DFT results

amorphous In-Ga-Zn oxide (In:Ga:Zn = 1:2:1), O atom (bonded to 2 Ga and 1 Zn; 3.11 Å from the defect) at an O vacancy holding two H (charge +2; as one H on metal and a hydroxyl; the missing O was bonded to 1 Ga and 3 Zn; nearest metals Zn at 1.8 Å, Zn at 1.9 Å, Zn at 2.1 Å, Ga at 2.4 Å and In at 3.4 Å) by LAK on r2SCAN geometries (remark: such values missed their lab check; a learned potential made the glass) => electric quadrupole coupling constant C_Q of the O-17 nucleus -4.99 MHz